{"compound": "Sr3Ru4O12(100) surface", "space_group": "I4/mmm, No. 139", "method": "RPBE", "adsorption energy of CH3 by RPBE [eV]": 0.45}
{"compound": "MgNi3Ga2", "space_group": "P-3m1", "system": "(11-20) surface", "method": "RPBE", "adsorption energy of CH3 by RPBE [eV]": 0.98}
{"compound": "MgIrSn2", "space_group": "Cmcm", "system": "(010) surface, slab: large", "method": "RPBE", "adsorption energy of CH3 by RPBE [eV]": 0.74}